The (001) facet of naquite (iron monosilicide) (6.7 Å thick film) was studied in PET-OMat-S (machine-learned potential), where its E_surf equals 2.2 J m⁻². The (110) surface of CoPtAl2 (P4/mmm) (8.5 Å film) was studied in DFT-PBE, where its work function equals 4.9 eV. Within DFT (r2SCAN), the neutral V_Br defect (site 2 of 4) in HfZrBr₈ (P2) (cell size N_atoms = 30) is found to have a total spin moment ms of the cell of 1 Bohr magnetons and a max. atomic spin moment ms of 0.358 Bohr magnetons. Within DFT (LDA), a two-dimensional (2D) nanosheet of BiSbSeTe₂ (Pm) (1-layer) (remark: doubtful) is found to have an electron affinity (EA) of 4.7 eV. Within DFT-PBEsol, a MgCdZn₃Se₅(11-20) slab (R3m) (4.1 Å thick film) is found to have an E_surf of 0.3 J m⁻². Within DFT-PBEsol, Ru2RhPt (Pmm2) is found to have a compression modulus of 321 GPa. Within vdW-DF-C09, Mg₂SnSiN₄ (I-4) (remark: doubtful: it includes the strain energy of another functional's geometry) is found to have an E_form of -1.0 eV atom⁻¹. Within DFT-PBEsol, NbSiC₂ (P3m1) is found to have a N(E) within ~0.4 eV of EF of 0.221 states/eV per atom.